Computed values

rhombohedral MoTe<sub>2</sub> (molybdenum ditelluride) (space group R-3m), temperature: 600, bands: hse06, carriers: electrons, doping: 19; r2SCAN's bands fitted to HSE06's (with spin-orbit coupling); energy gap E<sub>g</sub> of the band structure used, at the HSE06+SOC level 1.20 eV
monoclinic Nb<sub>2</sub>V<sub>2</sub>O<sub>5</sub> (space group C2/m); r2SCAN+U; volume 11.1 Å³ per atom
rhombohedral MgCd(CN<sub>2</sub>)<sub>2</sub> (space group R-3m); HSE06; net magnetic moment μ 0.00 μB/atom
rhombohedral Rh<sub>3</sub>B<sub>2</sub> (space group R-3c); r²SCAN; net magnetic moment μ 0.00 μB/atom